Computed values

formula	space group	case	theory	result
Mn1 Rh2 Sn1	Fm-3m	on the lattice of MnRh2Ge	LAK	density of states within about 0.2 eV of the Fermi energy 0.244 states/eV per atom; Fermi velocity averaged over the Fermi surface 7.015 10⁵ m/s; spin polarisation in the vicinity of the Fermi level 61.66 %; maximum local spin moment 3.887 μ_B
As1 P1 Ru4	P4mm	-	PBEsol	density of states within about 0.2 eV of the Fermi energy 1.122 states/eV per atom